Computed values

Calculations on IrFe [Pm-3m, No. 221] with r²SCAN yield an energy of formation of -0.20 eV/atom.
With r²SCAN, we obtain for ScAuGe [P63mc] a net moment of 0.00 μB/atom.
Calculations on PdSeS [P2$_1$2$_1$2$_1$, No. 19] with r2SCAN+rVV10 yield an energy of formation of -0.32 eV/atom.
With HSE06, we obtain for WZr$_3$N$_6$ [Cmc2$_1$, No. 36] a calculated least direct gap of 2.94 eV.